Simulation summary

LaRh3Sb (space group Cmcm)
functional: r²SCAN
reflectance at 450 nm: 53 %
reflectance at 550 nm: 52 %
reflectance at 633 nm: 53 %
reflectance at 650 nm: 53 %

Ba2PtIn6 (space group P-3m1)
functional: r²SCAN
σ_abs/V for a small spherical nanoparticle in water at λ = 400–700 nm: 19 μm²/μm³
σ_abs/V for a small spherical nanoparticle in water at λ = 700–1350 nm: 4.5 μm²/μm³

Pb2As2O5 (space group P21/c)
functional: r²SCAN
E(VB) − E(VB−1): 0.00 eV

Ta6Fe5Rh (space group Immm)
functional: r²SCAN
atomic volume: 14.7 Å^3/atom

CaZr4(PO4)6 (space group R-3)
functional: r²SCAN
effective mass of electrons: 13.00 m_0

AgZrCl5 (space group C2/c)
functional: r²SCAN+rVV10
nearest-neighbour Zr–Cl distance: 2.40 angstrom
nearest-neighbour Ag–Cl distance: 2.48 angstrom

Cs2Pa3ReO12 (space group R-3m)
functional: r²SCAN
electric field gradient Vzz at Cs: 0.89 ×10²¹ V/m²
η of the EFG at Cs: 0.00
Cs quadrupolar coupling magnitude: 0.073 MHz
highest pure quadrupole resonance frequency of cesium: 0.016 MHz
electric field gradient Vzz at Pa: 13.3 ×10²¹ V/m²
η of the EFG at Pa: 0.69

AuF3 (space group R-3c)
functional: r²SCAN
VB1–VB2 splitting in the spin channel of the VBM: 0.00 eV

TlAgPb2Cl6 (space group R3)
functional: r²SCAN + SOC
spin-splitting energy ΔE (VB): 9 meV
k-linear spin-splitting coefficient of the valence band: 0.11 eV Å
spin-splitting energy ΔE (CB): 380 meV
k-linear conduction-band spin-splitting coefficient: 1.3 eV Å

La2MgNiO6 (space group R-3)
functional: r²SCAN+U
elastic constant C11: 254 GPa
elastic constant C12: 123 GPa
elastic constant C13: 115 GPa
elastic constant C33: 298 GPa
elastic constant C44: 93.0 GPa
elastic constant C14: 5.1 GPa

La2Pd4InSb3 (space group P-4m2)
functional: r²SCAN
number of electrons in occupied 5s states per In atom: 1.2
normalized first moment of the occupied In 5s projected density of states about EF: -5.83 eV
number of electrons in occupied 5p states per In atom: 2.1
normalized first moment of the occupied In 5p projected density of states about EF: -3.09 eV
number of electrons in occupied 5s states per Sb atom: 1.5
normalized first moment of the occupied Sb 5s projected density of states about EF: -10.03 eV

Fe2NbV3(PO4)6 (space group P1)
functional: r²SCAN+U
average Fe Bader charge: 1.57 e
average Nb Bader charge: 2.98 e
average V Bader charge: 2.08 e
average P Bader charge: 3.90 e
average O Bader charge: -1.49 e

La3N2S (space group P-3m1)
functional: r²SCAN
T_vis of a 10 nm film: 87 %
width of the hyperbolic region: 0.32 eV
mean ε2 over 800–2500 nm (interband only, no Drude term): 9.3

CuTeF6 (space group P-1)
functional: r²SCAN+U
enthalpy of formation: -1.99 eV/atom

KNa2NiO2 (space group I4/mmm)
functional: r²SCAN
shear modulus of elasticity: 11.2 GPa
Young's modulus E: 31.0 GPa
Poisson's coefficient ν: 0.39
ρ_calc: 3.01 g/cm3
hydrostatic bulk modulus: 45.2 GPa
universal anisotropy factor AU: 3.9

Sc3Pt3Al8 (space group C2/m)
functional: r²SCAN
unscreened Drude plasma energy: 3.21 eV
lowest principal unscreened plasma frequency: 2.66 eV
position of the lowest plasmon resonance: 16.60 eV
−Re(ε)/Im(ε) at a wavelength of 633 nm: 0.03
opaque-surface solar absorptance α_sol: 43 %
T_vis of a 10 nm film: 25 %

Zr2AuGa3 (space group Cm)
functional: r²SCAN
nearest-neighbour Au–Ga distance: 2.50 angstrom
shortest Ga–Ga distance: 2.51 angstrom
nearest-neighbour Zr–Ga distance: 2.90 angstrom

Nb3BP (space group Cmcm)
functional: r²SCAN
shear modulus of elasticity: 110 GPa
Young's modulus E: 281 GPa
Poisson's coefficient ν: 0.28
ρ_calc: 7.30 g/cm3
hydrostatic bulk modulus: 208 GPa
universal anisotropy factor AU: 0.52

La6PtAs2Se3 (space group C2/m)
functional: r²SCAN+rVV10
DOS at EF: 0.55 per eV per atom

C2H6BaN8O4 (space group C2/c)
functional: r²SCAN+rVV10
effective mass of electrons: 4.80 m_0

Sr2MnFeO6 (space group Fm-3m)
functional: r²SCAN+U
Re εr at 633 nm wavelength: 3.8
absorptive part ε2 of the complex permittivity for 633 nm light: 1.2

Nb6InSn (space group Pm-3)
functional: r²SCAN
atomic volume: 18.7 Å^3/atom

NiPtSe4 (space group P2/m)
functional: HSE
theoretical VBM–CBM gap: 0.00 eV

NaTl2AsF6 (space group Fm-3m)
functional: r²SCAN + SOC
spin-splitting energy ΔE (VB): 0.00 meV
k-linear spin-splitting coefficient of the valence band: 0.00 eV Å
spin-splitting energy ΔE (CB): 0.00 meV
k-linear conduction-band spin-splitting coefficient: 0.00 eV Å